{"formula": "amorphous HfO2 with 6.7 OH per nm², then modified (OH replaced by Br: 6.7 per nm²)", "case": "recoil ejection of HfBr2 from the surface, kick along the outward normal to the group HfBr2 as a whole, which has 2 Hf-O and 1 Hf-Br bonds to the surface and whose Hf lies 2.07 Å below the highest atom, 1.19 nm² cell at 0 K", "xc": "RPBE on r2SCAN geometries", "remark": "not checked against measurements; a learned potential made the glass", "ΔE for removal of neutral HfBr2 to infinity (all atoms frozen) [eV]": 10.11}
{"formula": "Si(100)-(2×1), with one H on each dimer atom, then modified (added HF: 3.4 per nm²)", "case": "recoil ejection of F from the surface, kick along the outward normal to the F atom, which has 1 F-Si bond to the surface and is outermost, 1.18 nm² cell at 0 K", "xc": "HSE06 on r2SCAN geometries", "remark": "the same calculation in r2SCAN missed its lab check on differences between elements' cohesive energies", "rigid dissociation energy for loss of neutral F (no atoms relaxed) [eV]": 6.60}
{"formula": "initially adsorbate-free Mo(110) slab with H added at an areal density of 7.2 nm⁻²", "case": "recoil ejection of H from the surface, hydrogen at the very top of the slab, attached through 3 H–Mo bonds, recoiling perpendicularly outward, 0 K, 0.84 nm² cell", "xc": "r2SCAN+rVV10 on r2SCAN geometries", "remark": "the same calculation in r2SCAN missed its lab check on differences between elements' cohesive energies", "rigid dissociation energy for loss of neutral H (no atoms relaxed) [eV]": 3.25}
{"formula": "initially adsorbate-free Al(111) slab with Cl added at an areal density of 4.8 nm⁻²", "case": "recoil ejection of AlCl from the surface, kick along the outward normal to the group fragment of 1 Al and 1 Cl as a whole, which has 3 Al-Cl bonds to the surface and whose Al lies 2.08 Å below the highest atom, 0.83 nm² cell at 0 K", "xc": "DFT (r2SCAN)", "remark": "this method missed its lab check on differences between elements' cohesive energies", "frozen-atom removal energy (to take neutral fragment of 1 Al and 1 Cl far away with every atom frozen) [eV]": 5.77}
{"formula": "pristine MgO(100)", "case": "recoil ejection of Mg from the surface, 50° off-normal (outward) kick at a random open azimuth on the Mg atom 0.04 Å under the highest atom, 5-fold Mg-O bonded to the surface, 1.41 nm² surface cell at 0 K", "xc": "r2SCAN+rVV10 on r2SCAN geometries", "remark": "not checked against measurements", "rigid dissociation energy for loss of neutral Mg (no atoms relaxed) [eV]": 11.31}
{"formula": "bare amorphous InGaZnO4 plus 7.7 HF/nm²", "case": "recoil ejection of H2O from the surface, H2O launched as a whole along the outward normal, its O having 1 bond to surface Zn and lying 0.65 Å below the outermost atom, 1.16 nm² surface cell, T = 0 K", "xc": "DFT (r2SCAN)", "remark": "not checked against measurements; a learned potential made the glass", "ΔE for removal of neutral H2O to infinity (all atoms frozen) [eV]": 1.69}